{"compound": "InGaZnO₄ in the amorphous phase", "system": "In atom (bonded to 5 O at 2.06 to 2.26 Å), quenched, defect-free, sample ID 8", "method": "r²SCAN with semicore states", "remark": "such values missed their lab check, which had only other elements; a learned potential made the glass", "C_Q (e²qQ/h) of ¹¹⁵In [MHz]": -241}